Computed values

According to r²SCAN, NdBO3 in Pnma (at 600 K) has a cubic forces at classical thermal displacements percent of harmonic of 19, a four phonon percent of heat carrying phonons scattering of 14 and a tunnelling percent of conductivity of 23.

At the r²SCAN+U level, calcite-type VBO3 (absolute temperature 600 K) shows a cubic forces at classical thermal displacements percent of harmonic of 17, a four phonon percent of heat carrying phonons scattering of 7 and a tunnelling percent of conductivity of 3.